Calculated properties

formula  system  theory  remark  minimum energy thermochemically required for the reaction at 0 K [eV]
gas-phase dissociative ionization e⁻ + MeOCH2CH2OMe → CH3OCH2CH2O + CH3⁺ + 2 e⁻  parent molecule: 1,2-dimethoxyethane  B2GP-PLYP-D3(BJ)//ωB97X-D3(BJ)  this method's mean absolute error is over its lab check's limit  13.19
gas-phase ion-pair formation e⁻ + SiH2(iBu) → SiH2⁻ + iBu⁺ (rearranged) + e⁻  -  B2GP-PLYP-D3(BJ)//ωB97X-D3(BJ)  not checked against measurements  8.10
gas-phase dissociative ionization e⁻ + SiCl2(py) → SiCl(py) + Cl⁺ + 2 e⁻  py: pyridine  ωB97M-V//ωB97X-D3(BJ)  not checked against measurements  17.17
gas-phase dissociative electron attachment e⁻ + IrCp(NCMe) → IrCp⁻ + MeCN  NCMe: acetonitrile  r2SCAN-D4//ωB97X-D3(BJ)  not checked against measurements  0.80
gas-phase dissociative electron attachment e⁻ + AsH2(SiMe3) → AsH(SiMe3) + H⁻  -  r2SCAN-D4//ωB97X-D3(BJ)  not checked against measurements  2.37
gas-phase AsH₃⁺ formation via e⁻ + BCl₃(AsH₃) → BCl₃ + AsH₃⁺ + 2e⁻  -  B2GP-PLYP-D3(BJ)//ωB97X-D3(BJ)  not checked against measurements  9.65
gas-phase dissociative ionization e⁻ + iPrOH → (CH3)2COH + H⁺ + 2 e⁻  parent molecule: isopropanol  r2SCAN-D4//ωB97X-D3(BJ)  -  17.30
dissociative attachment (e + SH → S⁻ + H, gas phase)  -  ωB97M-V//ωB97X-D3(BJ)  not checked against measurements  1.55